Compound, Space group, Case, Theory, Calculated band gap [eV]
TiPt2S2Se4, #156, "-1.5% biaxial strain in (0001), no Poisson relaxation", optB88-vdW, 0.00